Relaxed structures from a DFT study of an ordered monolayer of the thiol C6H5F9S (R-SH → RS* + ½ H2, R = 1H,1H,2H,2H-perfluorohexyl) on bare Ru(0001)

They can include metastable forms, forms that only their symmetry keeps from distorting, and reference structures, such as a clean host or a free molecule. Many lattices were held, and may come from another functional. Learned potentials proposed many of the starting structures, and made any amorphous part.

A slab (12 C, 18 F, 8 H, 40 Ru and 2 S atoms), relaxed in rev-vdW-DF2 with the first 20 atoms held:
80
Lattice="1.3485 11.6784 0 -5.394 0 0 0 0 36" pbc="T T F"
Ru -2.697 1.557 1
Ru 0 1.557 1
Ru -4.045 3.893 1
Ru -1.348 3.893 1
Ru -2.697 6.228 1
Ru 0 6.228 1
Ru -4.045 8.564 1
Ru -1.349 8.564 1
Ru -2.697 10.9 1
Ru 0 10.9 1
Ru -4.045 0.779 3.126
Ru -1.349 0.779 3.126
Ru -2.697 3.114 3.126
Ru 0 3.114 3.126
Ru -4.045 5.45 3.126
Ru -1.349 5.45 3.126
Ru -2.697 7.786 3.126
Ru 0 7.786 3.126
Ru -4.045 10.121 3.126
Ru -1.349 10.121 3.126
Ru -1.346 3.891 5.246
Ru -2.699 1.555 5.264
Ru -0.001 1.554 5.256
Ru -4.043 3.888 5.28
Ru -2.688 6.225 5.255
Ru 0 6.243 5.268
Ru -4.041 8.57 5.262
Ru -1.338 8.56 5.259
Ru -2.712 10.902 5.27
Ru 0.002 10.911 5.256
Ru -1.34 0.741 7.326
Ru -4.05 0.795 7.328
Ru -4.051 5.485 7.308
Ru -0.02 7.768 7.331
Ru -1.34 10.158 7.306
Ru -2.734 3.074 7.375
Ru 0.026 3.093 7.372
Ru -1.34 5.514 7.37
Ru -2.689 7.803 7.386
Ru -4.039 10.136 7.387
S -1.345 3.918 9.022
S -3.491 8.898 9.309
H -1.422 10.217 9.688
C -2.223 9.797 10.335
H 0.568 5.34 10.366
H -3.43 11.6 10.406
C -1.224 4.177 10.846
H -1.772 9.045 10.999
H -2.093 4.808 11.083
C -2.947 10.894 11.106
F -2.607 0.907 11.242
C 0.099 4.844 11.237
H -1.353 3.19 11.308
H -4.586 4.101 11.633
F -0.791 6.992 11.673
H -3.738 10.45 11.733
C -3.359 0.014 11.994
F -3.414 6.863 12.002
C -0.162 5.918 12.277
F -5.047 1.618 12.422
F -1.109 10.873 12.642
C -4.284 6.454 12.984
C -4.13 0.825 13.079
F -2.772 2.77 13.269
F -1.007 5.446 13.261
F 0.451 8.723 13.288
F -3.718 5.41 13.664
F -2.274 8.54 13.875
F -3.468 11.614 13.861
C -3.288 1.744 14.017
C -4.484 7.636 13.981
F -2.257 1.036 14.557
C -3.213 8.108 14.748
F 0.209 3.03 14.754
F -0.005 7.276 14.925
C -4.081 2.388 15.204
F -2.704 7.121 15.51
F -3.556 9.141 15.552
F -3.279 3.284 15.821
F -4.454 1.452 16.099

A slab (12 C, 18 F, 8 H, 40 Ru and 2 S atoms), relaxed in rev-vdW-DF2 with the first 20 atoms held:
80
Lattice="-8.091 -4.6713 0 1.3485 -7.007 0 0 0 36" pbc="T T F"
Ru -6.742 -10.121 1
Ru -5.394 -7.786 1
Ru -2.697 -7.786 1
Ru -6.743 -5.45 1
Ru -4.045 -5.45 1
Ru -1.348 -5.45 1
Ru -5.394 -3.114 1
Ru -2.697 -3.114 1
Ru 0 -3.114 1
Ru -1.349 -0.779 1
Ru -6.743 -8.564 3.126
Ru -4.046 -8.564 3.126
Ru -5.394 -6.228 3.126
Ru -2.697 -6.228 3.126
Ru 0 -6.228 3.126
Ru -6.743 -3.893 3.126
Ru -4.046 -3.893 3.126
Ru -1.349 -3.893 3.126
Ru -2.697 -1.557 3.126
Ru 0 -1.557 3.126
Ru -0.004 -3.115 5.246
Ru -6.732 -10.117 5.262
Ru -5.397 -7.776 5.263
Ru -2.705 -7.777 5.276
Ru -4.039 -5.458 5.25
Ru -6.736 -5.444 5.283
Ru -1.357 -5.446 5.271
Ru -5.386 -3.11 5.261
Ru -2.695 -3.124 5.281
Ru -1.343 -0.777 5.274
Ru -5.43 -10.902 7.335
Ru -1.355 -8.514 7.313
Ru -0.003 -6.265 7.333
Ru -5.35 -6.221 7.326
Ru -2.696 -6.207 7.34
Ru -6.714 -8.575 7.354
Ru -4.037 -8.553 7.387
Ru -4.063 -3.893 7.393
Ru -1.379 -3.926 7.382
Ru 0.013 -1.477 7.391
S 0.039 -3.092 9.024
S -3.565 -9.823 9.31
H -2.711 -1.826 9.751
C -2.244 -9.074 10.379
H -2.976 -7.032 10.354
H -6.095 -6.208 10.691
H -7.689 -5.419 10.759
C 0.307 -2.912 10.843
H -7.189 -8.459 11.142
C -2.762 -7.83 11.089
H -3.308 -2.859 11.091
C -7.095 -6.26 11.154
H -0.69 -2.973 11.302
F -0.554 -6.974 11.425
H -3.69 -8.05 11.645
F -2.57 -5.12 12.018
C -1.728 -7.332 12.081
F -5.264 -4.443 12.455
F -6.02 -10.768 12.625
C -6.948 -6.096 12.659
C -2.187 -6.101 12.908
F -1.411 -8.338 12.965
C -6.459 -4.681 13.087
F -6.047 -7.022 13.157
F -0.265 -4.723 13.153
F -0.062 -1.659 13.284
F -3.281 -6.481 13.632
C -1.14 -5.476 13.886
F -3.906 -9.305 14.169
F -2.601 -3.655 14.436
F -0.445 -6.459 14.521
C -6.255 -4.442 14.622
C -4.753 -9.94 15.018
F -5.947 -9.312 14.99
F -5.129 -5.095 15.019
C -1.742 -4.545 14.988
F -7.311 -4.936 15.328
F -0.738 -3.866 15.583
F -2.39 -5.266 15.925
F -4.252 -9.859 16.268

A slab (12 C, 18 F, 8 H, 40 Ru and 2 S atoms), relaxed in rev-vdW-DF2 with the first 20 atoms held:
80
Lattice="-8.091 -4.6713 0 1.3485 -7.007 0 0 0 36" pbc="T T F"
Ru -6.742 -10.121 1
Ru -5.394 -7.786 1
Ru -2.697 -7.786 1
Ru -6.743 -5.45 1
Ru -4.045 -5.45 1
Ru -1.348 -5.45 1
Ru -5.394 -3.114 1
Ru -2.697 -3.114 1
Ru 0 -3.114 1
Ru -1.349 -0.779 1
Ru -6.743 -8.564 3.126
Ru -4.046 -8.564 3.126
Ru -5.394 -6.228 3.126
Ru -2.697 -6.228 3.126
Ru 0 -6.228 3.126
Ru -6.743 -3.893 3.126
Ru -4.046 -3.893 3.126
Ru -1.349 -3.893 3.126
Ru -2.697 -1.557 3.126
Ru 0 -1.557 3.126
Ru -6.732 -10.137 5.258
Ru -5.39 -7.784 5.259
Ru -2.708 -7.784 5.265
Ru -0.003 -7.775 5.256
Ru -1.345 -5.452 5.272
Ru -6.739 -5.448 5.265
Ru -4.045 -5.445 5.254
Ru -5.398 -3.116 5.277
Ru -2.692 -3.121 5.279
Ru -0.007 -3.126 5.27
Ru -5.382 -10.867 7.338
Ru -4.024 -8.609 7.335
Ru -4.058 -3.878 7.33
Ru -1.376 -3.873 7.339
Ru -2.704 -1.591 7.312
Ru -6.722 -8.578 7.367
Ru -5.377 -6.212 7.37
Ru -2.685 -6.233 7.382
Ru -0.005 -6.244 7.383
Ru -0.015 -1.562 7.37
S -6.737 -6.995 9.075
S -1.356 -6.2 9.327
H -2.368 -1.617 9.698
H -3.52 -7.961 9.858
C -1.426 -7.796 10.314
F -3.891 -3.436 10.443
C -2.858 -8.076 10.743
H -6.834 -9.264 10.861
C -6.791 -7.099 10.922
H -0.35 -3.853 11.038
F -4.502 -9.707 11.184
C -3.137 -9.485 11.246
H -0.743 -7.64 11.164
H -5.75 -6.981 11.257
H -7.384 -6.238 11.267
C 0.707 -3.769 11.342
H -3.201 -7.356 11.505
F -3.678 -5.122 12.595
F 1.011 -6.289 12.659
C -4.015 -2.765 12.7
F -2.646 -2.645 12.707
C -7.311 -8.6 12.85
F -1.016 -5.471 13.019
F -5.706 -4.424 13.139
F -6.02 -8.414 13.31
C 0.309 -5.328 13.349
C -4.374 -4.168 13.289
F -3.185 -8.811 13.527
F -0.001 -2.97 13.459
F -1.245 -0.96 14.698
C -4.048 -4.347 14.809
C 0.487 -5.607 14.879
F -6.276 -10.447 15.136
F -4.238 -5.646 15.136
F -2.766 -4.009 15.072
C -0.25 -6.877 15.415
F -1.592 -6.732 15.355
F 0.031 -4.541 15.598
F -4.861 -3.588 15.57
F 0.103 -7.071 16.704

A slab (6 C, 9 F, 4 H, 24 Ru and 1 S atoms), relaxed in rev-vdW-DF2 with the first 12 atoms held:
44
Lattice="-1.3485 7.007 0 -5.394 0 0 0 0 36" pbc="T T F"
Ru -5.394 1.557 1
Ru -2.697 1.557 1
Ru -4.045 3.893 1
Ru -1.349 3.893 1
Ru -5.394 6.228 1
Ru -2.697 6.228 1
Ru -4.045 0.779 3.126
Ru -1.349 0.779 3.126
Ru -5.394 3.114 3.126
Ru -2.697 3.114 3.126
Ru -4.045 5.45 3.126
Ru -1.349 5.45 3.126
Ru -1.347 3.889 5.242
Ru -5.39 1.556 5.257
Ru -2.702 1.554 5.268
Ru -4.046 3.891 5.265
Ru -5.398 6.232 5.275
Ru -2.687 6.23 5.272
Ru -1.347 0.744 7.328
Ru -4.043 0.783 7.338
Ru -4.045 5.495 7.317
Ru -5.36 3.083 7.37
Ru -2.73 3.096 7.362
Ru -1.346 5.512 7.383
S -1.353 3.875 9.023
C -1.457 3.639 10.863
H -2.769 5.384 10.94
H -2.094 2.752 10.985
F -5.664 6.348 10.975
H -5.834 3.396 11.196
C -2.048 4.848 11.581
C -6.371 5.821 12.037
F -1.18 0.599 12.089
F -4.234 1.84 12.235
H -2.59 4.515 12.482
F -5.446 5.171 12.839
C -1.566 7.002 12.859
C -4.615 1.102 13.326
F -3.505 0.537 13.877
F -0.989 2.599 13.991
F -2.168 6.478 13.976
C -5.191 2.095 14.391
F -4.315 3.115 14.543
F -5.352 1.488 15.582

A slab (6 C, 9 F, 4 H, 24 Ru and 1 S atoms), relaxed in rev-vdW-DF2 with the first 12 atoms held:
44
Lattice="-1.3485 7.007 0 -5.394 0 0 0 0 36" pbc="T T F"
Ru -5.394 1.557 1
Ru -2.697 1.557 1
Ru -4.045 3.893 1
Ru -1.349 3.893 1
Ru -5.394 6.228 1
Ru -2.697 6.228 1
Ru -4.045 0.779 3.126
Ru -1.349 0.779 3.126
Ru -5.394 3.114 3.126
Ru -2.697 3.114 3.126
Ru -4.045 5.45 3.126
Ru -1.349 5.45 3.126
Ru -5.389 1.554 5.241
Ru -2.694 1.554 5.278
Ru -4.051 3.895 5.273
Ru -1.34 3.9 5.26
Ru -5.391 6.225 5.25
Ru -2.698 6.228 5.274
Ru -2.696 3.16 7.314
Ru -1.341 5.412 7.327
Ru -4.053 5.459 7.333
Ru -4.017 0.753 7.367
Ru -1.377 0.758 7.373
Ru -5.394 3.174 7.381
S -5.344 1.588 9.048
H -3.079 2.994 10.212
H -4.506 4.012 10.507
C -4.859 1.895 10.813
C -3.961 3.124 10.868
H -4.35 0.979 11.146
H -0.399 2.032 11.376
F -1.504 4.544 11.646
F -3.369 5.727 11.853
C -3.467 3.38 12.277
C -2.643 4.701 12.403
F -2.653 2.34 12.693
F -4.521 3.44 13.161
F -5.696 6.407 13.17
F -0.809 0.502 13.577
C -2.232 5.124 13.852
C -1.406 6.449 13.953
F -1.49 4.127 14.41
F -3.355 5.314 14.604
F -6.414 6.623 15.233

A slab (6 C, 9 F, 4 H, 24 Ru and 1 S atoms), relaxed in rev-vdW-DF2 with the first 12 atoms held:
44
Lattice="-1.3485 7.007 0 -5.394 0 0 0 0 36" pbc="T T F"
Ru -5.394 1.557 1
Ru -2.697 1.557 1
Ru -4.045 3.893 1
Ru -1.349 3.893 1
Ru -5.394 6.228 1
Ru -2.697 6.228 1
Ru -4.045 0.779 3.126
Ru -1.349 0.779 3.126
Ru -5.394 3.114 3.126
Ru -2.697 3.114 3.126
Ru -4.045 5.45 3.126
Ru -1.349 5.45 3.126
Ru -1.344 3.89 5.249
Ru -2.693 6.225 5.242
Ru -5.398 1.557 5.278
Ru -2.688 1.559 5.267
Ru -4.048 3.892 5.273
Ru -5.391 6.228 5.267
Ru -4.046 0.822 7.318
Ru -5.394 3.121 7.335
Ru -2.696 3.08 7.325
Ru -1.342 0.843 7.388
Ru -4.079 5.425 7.376
Ru -1.325 5.428 7.357
S -2.674 6.225 9.044
H -1.183 4.141 10.142
C -2.143 5.973 10.805
H -1.289 6.658 10.923
C -1.752 4.513 11.016
H -2.643 3.877 11.136
H -2.973 6.295 11.449
F -5.056 2.462 11.53
F -5.078 5.081 12.042
C -0.866 4.375 12.235
F -1.586 2.129 12.586
C -5.85 2.907 12.562
F -3.978 0.667 13.215
F -1.477 4.914 13.346
C -5.085 2.694 13.909
F -3.935 3.433 13.88
C -4.691 1.216 14.228
F -0.403 0.472 14.44
F -5.859 3.118 14.948
F -3.932 1.197 15.344

A slab (6 C, 9 F, 4 H, 28 Ru and 1 S atoms), relaxed in rev-vdW-DF2 with the first 14 atoms held:
48
Lattice="-5.394 -4.6713 0 1.3485 -7.007 0 0 0 36" pbc="T T F"
Ru -4.045 -10.121 1
Ru -2.697 -7.786 1
Ru 0 -7.786 1
Ru -4.045 -5.45 1
Ru -1.348 -5.45 1
Ru -2.697 -3.114 1
Ru 0 -3.114 1
Ru -4.045 -8.564 3.126
Ru -1.348 -8.564 3.126
Ru -2.697 -6.228 3.126
Ru 0 -6.228 3.126
Ru -4.045 -3.893 3.126
Ru -1.348 -3.893 3.126
Ru 0 -1.557 3.126
Ru -4.043 -10.122 5.247
Ru -2.697 -7.789 5.273
Ru 0.001 -7.782 5.276
Ru -1.347 -5.45 5.267
Ru -4.044 -5.448 5.271
Ru -2.7 -3.117 5.275
Ru 0.008 -3.119 5.279
Ru -1.309 -8.548 7.335
Ru -2.693 -6.229 7.346
Ru -1.386 -3.865 7.333
Ru -0.006 -1.599 7.332
Ru -4.034 -8.504 7.382
Ru -0.061 -6.254 7.381
Ru -3.994 -3.937 7.39
S -4.056 -10.144 9.014
F -0.407 -3.15 10.591
H -0.972 -5.698 10.704
C -4.194 -10.447 10.834
H -4.016 -11.528 10.934
H -3.37 -9.897 11.304
C -0.166 -5.405 11.399
F -1.218 -8.713 11.613
C -0.314 -3.932 11.727
F -2.649 -4.28 12.025
H -0.317 -5.96 12.34
F -4.612 -8.147 12.436
C -1.574 -3.643 12.593
C -1.949 -2.134 12.755
F -0.82 -1.382 12.939
F -2.014 -7.567 13.839
F -1.376 -4.182 13.838
F -2.608 -9.685 13.953
C -1.554 -8.835 13.956
F -0.904 -8.946 15.131

A slab (6 C, 9 F, 4 H, 28 Ru and 1 S atoms), relaxed in rev-vdW-DF2 with the first 14 atoms held:
48
Lattice="-5.394 -4.6713 0 1.3485 -7.007 0 0 0 36" pbc="T T F"
Ru -4.045 -10.121 1
Ru -2.697 -7.786 1
Ru 0 -7.786 1
Ru -4.045 -5.45 1
Ru -1.348 -5.45 1
Ru -2.697 -3.114 1
Ru 0 -3.114 1
Ru -4.045 -8.564 3.126
Ru -1.348 -8.564 3.126
Ru -2.697 -6.228 3.126
Ru 0 -6.228 3.126
Ru -4.045 -3.893 3.126
Ru -1.348 -3.893 3.126
Ru 0 -1.557 3.126
Ru -4.046 -5.45 5.246
Ru -4.037 -10.126 5.279
Ru -2.697 -7.784 5.271
Ru 0.004 -7.789 5.27
Ru -1.35 -5.451 5.276
Ru -2.697 -3.118 5.269
Ru 0.001 -3.11 5.278
Ru -4.054 -8.61 7.334
Ru -1.347 -8.569 7.341
Ru -0.035 -6.201 7.335
Ru -1.306 -3.879 7.337
Ru -2.643 -6.27 7.381
Ru -4.034 -3.828 7.386
Ru -0.063 -1.582 7.386
S -4.048 -5.457 9.007
F -2.575 -8.005 10.653
C -4.111 -5.401 10.864
H -1.929 -5.443 10.883
H -4.396 -4.365 11.097
H -4.927 -6.074 11.155
C -2.778 -5.763 11.511
F -1.75 -2.492 11.657
C -2.641 -7.244 11.804
F -0.297 -6.93 12.089
F -3.736 -7.699 12.516
H -2.691 -5.24 12.477
C -1.376 -7.562 12.656
C -2.364 -2.068 12.803
F -2.153 -9.817 12.978
F -1.563 -7.034 13.908
F -0.961 -3.663 13.873
C -1.418 -2.394 14.006
F -0.361 -1.55 14.022
F -2.077 -2.299 15.177

A slab (6 C, 9 F, 4 H, 28 Ru and 1 S atoms), relaxed in rev-vdW-DF2 with the first 14 atoms held:
48
Lattice="-5.394 -4.6713 0 1.3485 -7.007 0 0 0 36" pbc="T T F"
Ru -4.045 -10.121 1
Ru -2.697 -7.786 1
Ru 0 -7.786 1
Ru -4.045 -5.45 1
Ru -1.348 -5.45 1
Ru -2.697 -3.114 1
Ru 0 -3.114 1
Ru -4.045 -8.564 3.126
Ru -1.348 -8.564 3.126
Ru -2.697 -6.228 3.126
Ru 0 -6.228 3.126
Ru -4.045 -3.893 3.126
Ru -1.348 -3.893 3.126
Ru 0 -1.557 3.126
Ru -2.695 -7.785 5.247
Ru -4.046 -10.123 5.269
Ru -0.006 -7.787 5.283
Ru -4.037 -5.453 5.282
Ru -1.345 -5.45 5.261
Ru -2.698 -3.11 5.277
Ru 0.003 -3.118 5.269
Ru 0.044 -6.209 7.335
Ru -4.055 -3.936 7.337
Ru -1.35 -3.901 7.343
Ru -0.031 -1.531 7.336
Ru -4.103 -8.585 7.376
Ru -1.302 -8.604 7.39
Ru -2.685 -6.166 7.381
S -2.758 -7.755 9.037
H 0.422 -4.229 10.301
H -3.849 -6.48 10.703
C -3.394 -7.477 10.77
F -2.846 -10.312 11.143
C -4.424 -8.522 11.187
F 0.095 -6.725 11.251
H -2.519 -7.432 11.435
C -3.8 -9.684 11.922
H 0.23 -3.391 11.857
C 0.559 -6.086 12.375
F -1.583 -2.01 12.586
F -4.52 -5.392 12.881
F -0.503 -5.447 12.967
F -3.151 -9.234 13.059
C 1.082 -7.158 13.385
C -1.259 -1.314 13.706
F -1.037 -7.842 14.267
F -4.018 -11.232 14.572
F -0.663 -2.165 14.571
